Simulation summary

## GaAl₃As₄ (space group P4̄3m, #215), (110)-oriented surface
DFT-r2SCAN results
remark: on (110), N next to Al, H to As
dissociation barrier of adsorbed NH₃ (r2SCAN): 0.49 eV
DFT-r2SCAN transition-state energy for bond cleavage in NH₃: -1.27 eV

## Pd₆AsS (space group P2₁/c, #14), (001)-oriented surface
DFT-r2SCAN results
remark: on (001), next to Pd
dissociation barrier of adsorbed H₂ (r2SCAN): 0.37 eV
dissociative chemisorption energy of H₂ with fragments on neighbouring sites at the r²SCAN level: -0.18 eV
DFT-r2SCAN transition-state energy for bond cleavage in H₂: -0.02 eV

## Al3H6B2C3P5O20 (space group P21)
DFT-r2SCAN results
self-trapping energy of the hole polaron: 0.40 eV
depth of the hole polaron level: 1.81 eV

## magnesium metavanadate (MgV₂O₆) (space group Pbca, #61)
a learned potential, on slabs that it relaxed and DFT didn't results
⟨γ⟩_Wulff (MLIP-relaxed slabs, not DFT-relaxed): 0.55 J m⁻²
surface area share of the dominant form in the equilibrium morphology (slabs relaxed by ML potential, not DFT): 74 %
flatness of the Wulff polyhedron based on surface slabs relaxed only with a machine-learned force field: 1.07
Wulff shape elongation (MLIP-relaxed slabs, no DFT relaxation): 1.97
equilibrium morphology sphericity (slabs optimised by ML potential, not by DFT): 0.79